CCSD(T) with measured sublimation enthalpies run on molybdenum film growth reaction Mo(CO)6(g) + 6 N2O(g) → Mo(s) + 6 CO2(g) + 6 N2(g) finished: ΔrH(298 K) = -20.11 eV
ωB97M(2) with measured sublimation enthalpies run on reaction Ru(CH2CHCHCH2)(PhEt)(g) + 12 (CH3)2NNH2(g) → Ru(s) + 12 CH3NCH2(g) + 12 HCN(g) + 20 H2(g), PhEt: ethylbenzene (remark: the same calculation in ωB97M-V missed its lab check) finished: ΔrH(298 K) = 15.74 eV
ωB97M-V with measured sublimation enthalpies run on reaction Rh(acac)(cod)(g) + 53/4 O2(g) → Rh(s) + 13 CO2(g) + 7 H2(g) + 5/2 H2O(g), acac: acetylacetonate, cod: 1,5-cyclooctadiene (remark: this method missed its lab check) finished: ΔrH(298 K) = -55.20 eV